Task: estimate the DFT-r2SCAN result for SnSi2C3 in Cm (+0.75% (001) biaxial strain).
Answer: me* 0.31 m_e